Calculated properties

Task: estimate the GGA-PBEsol result for Pd<sub>6</sub>AgGa<sub>2</sub> (space group Fmmm).
Answer: average DOS within approximately ±0.4 eV of the Fermi level 0.382 states/eV per atom, arithmetic mean of the Voigt and Reuss shear moduli 49.64 GPa, Young's modulus E in the Hill approximation 136.1 GPa, Γ-point frequency of the computational cell's topmost phonon branch 219.5 cm-1, Poisson's ratio (Voigt–Reuss–Hill average) 0.371 and polycrystalline longitudinal sound velocity 4.654 km s⁻¹